HSE06 run on monoclinic ordered In0.5Ga0.25Al0.25P (Pm, #6), neutral Al vacancy (VAl) (site 2 of 2), 32-atom cell (remark: doubtful: the cell, or its vacuum, may be too small for this result) finished: computed width of the largest electronic gap close to EF = 1.629 eV; vs experimental value: undoped In0.5Ga0.25Al0.25P (alloy, F-43m): band gap = 2.25 eV (disordered alloy, at direct-indirect crossover composition)
PBEsol run on orthorhombic Ga5N2P2As (Imm2, #44) finished: computed width of the largest electronic gap close to EF = 0.430 eV, computed HOMO-LUMO energy gap ΔEHL = 0.430 eV
PBEsol+DMFT run on tetragonal Fe3PtNi4 (I4/mmm, #139), Ga-for-Pt substitution (GaPt), 1 in 4 finished: largest paramagnetic-state d-shell local moment at long times = 2.400 μB, largest instantaneous d-shell moment m_inst = 2.678 μB
TM run on In2Al2N3P (P3m1), (11-20) surface, 8.5 Å film (remark: doubtful: it includes the strain energy of another functional's geometry) finished: E_surf = 0.53 J/m2
PBEsol run on B20 PtAl, In-for-Pt substitution (InPt), 1 in 16 finished: D(E) averaged from about 0.4 eV below to about 0.4 eV above EF = 0.202 states/eV per atom
r2SCAN run on HfVS2Se2, Bi-for-vanadium substitution (Bi_V) in a sheet, 1 in 6 finished: WF = 6.05 eV
AM05 run on tetragonal La3Ga4Cl (I4/mcm, #140), In-for-Ga substitution (InGa), 1 in 16 (remark: doubtful: it includes the strain energy of another functional's geometry) finished: energy of substitution = 0.41 eV
r2SCAN+D3(BJ)-ATM+SOC run on A15 trimolybdenum silicide, Ti-for-Si substitution (TiSi), 1 in 8 finished: energy of substitution = 1.32 eV
PET-OMat-S (machine-learned potential) run on orthorhombic Sc4As3Se (Cmmm, #65), I-for-Se substitution (ISe), 1 in 4 finished: energy of substitution = 2.01 eV
PBEsol run on monoclinic ordered La4SbTe2Se0.5S0.5 (C2/m, #12) finished: cell volume per atom = 31.2 Å³/atom
OFR2 run on orthorhombic Sr2CaAu (Cmcm, #63), Y-for-Ca substitution (YCa), 1 in 6 finished: D(E) averaged from about 0.4 eV below to about 0.4 eV above EF = 1.029 states/eV per atom
HSE06 run on monoclinic ordered AgInSe0.5Te1.5 (C2, #5) finished: E_f = -0.44 eV per atom
r2SCAN run on trigonal Co5Pd (P-3m1, #164), Ag-for-Pd substitution (AgPd), 25% Ag finished: D(E) averaged from about 0.4 eV below to about 0.4 eV above EF = 0.759 states/eV per atom, near-EF spin polarization = -63.60 %, total magnetization of the cell = 37.1 μB, largest atomic spin magnetic moment = 2.012 μB
r2SCAN run on orthorhombic Zr2Zn3Ga3 (Pmmm, #47), Si-for-Ga substitution (SiGa) (next to 2 Ga, 6 Zn and 4 Zr), 1 in 12 finished: energy of substitution = 0.31 eV
PET-OMat-S (machine-learned potential) run on rhombohedral Bi3Se4 (R-3m, #166), Ti-for-Bi substitution (TiBi) (site 1 of 2), 1 in 12 (remark: doubtful: it includes the strain energy of another functional's geometry) finished: energy of substitution = -0.85 eV
rVV10 run on diindium pentatelluride(II) (C2/c, #15), freestanding sheet, 1 layer finished: mean distance to the closest neighbouring atom = 2.864 angstrom, thickness between the outermost atoms = 4.207 angstrom, lattice parameter along the a axis = 4.397 angstrom, b-axis lattice constant = 16.68 angstrom